Calculations on the reaction Ir(acac)(CO)* → Ir(CO)* + acac* on Si-terminated IrSi(011) (axes b < a < c) (acac: acetylacetonate) with optB88-vdW//rev-vdW-DF2 (remark: the same calculation in rev-vdW-DF2 missed its lab check; the barrier may be far too high, as the path may not begin at the reactant's lowest pose) yield an activation barrier from the adsorbed reactant of 1.39 eV.

With r²SCAN+rVV10//rev-vdW-DF2, we obtain for the reaction SiFI2* → SiFI* + I* on Si-terminated C54-TiSi2(111) (remark: the same calculation in rev-vdW-DF2 missed its lab check) an activation barrier from the adsorbed reactant of 0.08 eV.

Calculations on scission of surface-bound MoO2(CH3)F into surface-bound MoO2F and CH3 on Mo(110) with r²SCAN+rVV10//rev-vdW-DF2 (remark: the same calculation in rev-vdW-DF2 missed its lab check) yield an activation barrier from the adsorbed reactant of 0.24 eV.

With rev-vdW-DF2, we obtain for the decomposition of chemisorbed or physisorbed CH2CHC to surface-bound CHCHC and H on Al/Sc-terminated Al3Sc(111) (remark: this method missed its lab check) an activation barrier from the adsorbed reactant of 0.55 eV.

Calculations on the reaction Ir(MeCp)(chd)* → Ir(MeCp)* + chd* on Ir(211) (chd: 1,3-cyclohexadiene) with rev-vdW-DF2 (remark: this method missed its lab check; DFT didn't follow the whole path; an earlier saddle may be higher) yield an activation barrier from the adsorbed reactant of 0.53 eV and an energy of the transition state relative to the gas-phase reactant of -4.37 eV.

Calculations on the surface reaction NBN_ads → BN_ads + N_ads on single-crystal Rh(211) with r²SCAN+rVV10//rev-vdW-DF2 (remark: the same calculation in rev-vdW-DF2 missed its lab check; the barrier may be too low, as DFT didn't follow the whole path; the slab's lower magnetic state isn't used) yield an activation barrier from the adsorbed reactant of 0.58 eV.

Calculations on the decomposition of surface-bound RuCl(CO) to surface-bound Ru(CO) and chlorine adatom on Ru(0001) with r²SCAN+rVV10//rev-vdW-DF2 (remark: the same calculation in rev-vdW-DF2 missed its lab check) yield an activation barrier from the adsorbed reactant of 0.36 eV.

Calculations on CCHC* dissociation to CCC* + H* over Si-terminated TiSi(210) (lattice constants b < c < a) with r²SCAN+rVV10//rev-vdW-DF2 (remark: the same calculation in rev-vdW-DF2 missed its lab check) yield an activation barrier from the adsorbed reactant of 1.68 eV.

With RPBE//rev-vdW-DF2, we obtain for the surface reaction CHC(C)OH_ads → CHC(C)O_ads + H_ads on single-crystal Cu(111) an activation barrier from the adsorbed reactant of 1.73 eV.

With r²SCAN+rVV10//rev-vdW-DF2, we obtain for bond cleavage in Ta(CH3O)3(NH2)* yielding Ta(CH3O)3(NH)* + H* on ε-TaN(10-11) terminated by N atoms (remark: the same calculation in rev-vdW-DF2 missed its lab check; a stray imaginary mode, so a lower structure may lie near) an activation barrier from the adsorbed reactant of 1.10 eV.

Calculations on the reaction Ni(iPr-amd)* → Ni* + iPr-amd* on Si-terminated NiSi2(111) (iPr-amd: N,N'-diisopropylacetamidinate) with optB88-vdW//rev-vdW-DF2 (remark: the same calculation in rev-vdW-DF2 missed its lab check; the surface itself rearranges; the barrier may be too low, as DFT didn't follow the whole path) yield an activation barrier from the adsorbed reactant of 1.46 eV.

With r²SCAN+rVV10//rev-vdW-DF2, we obtain for the reaction Co(CH3C(CH2)CH3)Cl* → CoCl* + CH3C(CH2)CH3* on Al/Co-terminated CoAl(110) (remark: the same calculation in rev-vdW-DF2 missed its lab check; the energy of spin polarization is rev-vdW-DF2's; the saddle has no imaginary mode on a rigid slab; the program warned about an electronic state; may be too high, as its change with spin is borrowed; the slab's lower magnetic state isn't used) an activation barrier from the adsorbed reactant of 0.83 eV.